GaIr2Fe4Si in P-4m2 by r2SCAN -> electronic DOS in a window of about ±0.2 eV centered on the Fermi energy 0.525 states/eV per atom, spin polarization around the Fermi energy -27.21 %, VRH shear modulus G 59.56 GPa, Hill-averaged Young's modulus 163.2 GPa, second-order elastic constant C11 336.9 GPa, second-order elastic constant C12 87.56 GPa
β-TeO2, pressurized to 4 GPa by rev-vdW-DF2 -> mh* (harmonic average over directions) 0.754 m_0